Q: What does rVV10 give for TaNbWVS8 [Pmm2]?
A: The N(E) within ~0.4 eV of E_F is 0.454 states/eV per atom, the largest on-site spin moment is 1.087 Bohr magnetons and the formation energy referenced to the Pmm2 phases of Ta₂WVS₈ and Nb₂WVS₈ is -2.287 meV/atom.

Q: What does MACE-MPA-0 (machine-learned potential) give for MnAgIn₂S₄ [I4̄2m]?
A: The heat of formation is -0.46 eV per atom.

Task: estimate the PET-MAD-S 1.6 (machine-learned potential) result for a substitutional cadmium impurity at the magnesium site in Mg₂Rh [I4/mcm] (1 in 16).
Answer: substitutional energy 0.30 eV

Task: estimate the PET-OMat-S+D3(BJ) (machine-learned potential) result for Zr₂Pt₂AlBi [I4̄2d].
Answer: C44 67.50 GPa, ν (Hill average) 0.301, longitudinal sound velocity v_l (polycrystalline) 4.610 km s⁻¹, polycrystalline transverse sound velocity 2.459 km s⁻¹ and Debye temperature from elastic wave velocities 296.3 K